According to DFT (PBE), orthorhombic Cd1 S1 Se2 Te1 Zn3 (space group Cmm2) has a mean interatomic distance between sulfur and its 4 nearest neighbouring atoms of 2.444 Å.
At the DFT (PBEsol) level, Ag2Ga2Se3S (space group C2) shows a mean interatomic distance between sulfur and its 4 nearest neighbouring atoms of 2.389 Å and a mean interatomic distance between selenium and its 4 nearest neighbouring atoms of 2.519 Å.